DFT results

PBEsol+D3(BJ) predicts that Cs2AlCl5 (P4/mmm) has a bulk elastic modulus of 19 GPa. GFN1-xTB (tight binding) gives ordered GaP0.2As0.8 (I-4, no. 82) a bulk elastic modulus of 59 GPa. PET-OMAD-S+D3(BJ) (machine-learned potential) gives Na6Al2AsP3 (Cm) a bulk elastic modulus of 27 GPa. PBEsol predicts that MgNbGa2 intermetallic (P4/mmm, no. 123) has a bulk elastic modulus of 111 GPa. HSE06 predicts that AuInBi intermetallic (P63mc, no. 186) has a bulk elastic modulus of 59 GPa. PET-OMAD-S (machine-learned potential) gives Au7Zn intermetallic (Fm-3m, no. 225) a bulk elastic modulus of 157 GPa. PBEsol predicts that KGaGe (P63/mmc) has a bulk elastic modulus of 32 GPa. PBEsol gives strontium gold germanide (Sr2Au3Ge) (R-3m, no. 166) a bulk elastic modulus of 76 GPa.